compound; system; theory; remark; result
4H-SiC; substitutional molybdenum on the silicon site, 4H, Si(k) site, charge state +1, 1 unpaired electron, free-carrier scattering neglected, defect concentration 1×10²⁰ cm⁻³; HSE06 (partly with r²SCAN force constants) + T-matrix and Boltzmann transport; "the same calculation in r2SCAN missed its lab check on dopants that give free carriers; the defect's scattering is probably a little low; leaves out scattering by the defect's spin or reorientation; rough, as its electronic state depends on the k-points; the force constants are rough"; "⟨τph-def⁻¹⟩ at 2 THz 1.0 ns⁻¹; ⟨τph-def⁻¹⟩ at 3 THz 11 ns⁻¹; ⟨τph-def⁻¹⟩ at 4 THz 290 ns⁻¹; ⟨τph-def⁻¹⟩ at 6 THz 190 ns⁻¹; ⟨τph-def⁻¹⟩ at 8 THz 110 ns⁻¹; ⟨τph-def⁻¹⟩ at 12 THz 85 ns⁻¹"
α-Al2O3; substitutional gold on the aluminum site, net spin moment: 1 μB for charge -1, 0 μB for charge -2; DD-r²SCAN; such values missed their lab check; "PL FWHM (0 K, electron capture, initial charge -1) 0.62 eV; emission linewidth at 0 K for hole capture by the -2 charge state 0.56 eV"